compound & space group & method & remark & enthalpy of formation [eV per atom] & experiment \\
\hline
AuNb₃N & Pm-3m & r2SCAN meta-GGA & - & -0.62 & - \\
CsZnTlF$_4$ & No. 107 & r2SCAN+SOC & - & -2.51 & - \\
LiTe$_2$S & No. 8 & r2SCAN+SOC & - & -0.36 & - \\
BaLu$_2$Se$_4$ & No. 227 & HSE06 hybrid DFT & - & -2.06 & - \\
Sr2AuSb & Fm-3m & GAM & - & -0.63 & - \\
BaAgO$_2$ & No. 123 & DFT (PBEsol) & - & -1.51 & - \\
ordered Rb$_{0.6}$Na$_{0.4}$I & No. 71 & MACE-MPA-0 (machine-learned potential) & - & -1.50 & - \\
Cd$_3$HgSb$_4$As$_2$P$_2$ & No. 8 & DFT (PBEsol) & - & 0.12 & - \\
LaZrAu$_2$Ge$_2$ & No. 164 & HSE06 hybrid DFT & - & -0.75 & - \\
Li2ZnSiS2Te2 & C2 & vdW-DF-C09 & - & -0.81 & - \\
Ga$_2$SeTe$_2$ & No. 44 & LAK & doubtful: it includes the strain energy of another functional's geometry & -0.50 & - \\
Li$_2$BaP$_2$ & No. 139 & DFT (PBEsol) & - & -0.88 & - \\
LiGaSTe & No. 9 & MACE-MPA-0+D3(BJ) (machine-learned potential) & - & -0.83 & - \\
YNiGe & No. 129 & DFT (PBEsol) & - & -0.80 & - \\
YMgLa$_2$ & No. 225 & r2SCAN meta-GGA & - & 0.01 & - \\
Ag2O & P42/mnm & DFT (PBEsol) & - & 0.06 & Ag2O (Pn-3m): formation enthalpy -31.05 kJ/mol (298.15 K) \\
TlCu3O2 & P2 & r2SCAN meta-GGA & - & -0.50 & - \\
TaGa & No. 63 & r2SCAN+rVV10 & - & -0.28 & - \\
WC-type zirconium monotelluride & - & RPA@r2SCAN & - & -1.06 & - \\
PbZn$_3$Se$_2$Te$_2$ & No. 6 & BEEF-vdW & - & -0.48 & - \\
BaGd$_2$O$_3$ & No. 12 & HSE06 hybrid DFT & - & -2.71 & - \\
W$_2$Nb$_2$S$_4$TeSe$_3$ & No. 6 & HSE06 hybrid DFT & doubtful: it includes the strain energy of another functional's geometry & -0.82 & - \\
SrPtGa & P63/mmc & HSE06 hybrid DFT & doubtful: it includes the strain energy of another functional's geometry & -0.86 & - \\
ReVS₃Te & P3m1 & r2SCAN+D3(BJ)-ATM & - & -0.61 & - \\
La2Ni2GeP & P-6m2 & DFT-LDA & - & -0.98 & - \\
CaAu$_3$SnGe & No. 187 & r2SCAN meta-GGA & - & -0.23 & - \\
Sr$_2$ZnAsSb & No. 11 & DFT (PBEsol) & - & -0.86 & - \\
Ge2BiSbTe5 & Cm & LAK & doubtful: it includes the strain energy of another functional's geometry & 0.03 & - \\
Sc$_2$S$_2$Te & No. 71 & DFT-LDA & - & -1.80 & - \\
LaCoGa3 & I4mm & HSE06 hybrid DFT & doubtful: it includes the strain energy of another functional's geometry & -0.40 & - \\
LaNiCuSi & P63mc & revTPSS & doubtful: it includes the strain energy of another functional's geometry & -0.52 & - \\
ScY$_2$AlN$_4$ & No. 10 & DFT-LDA & doubtful: it includes the strain energy of another functional's geometry & -2.07 & - \\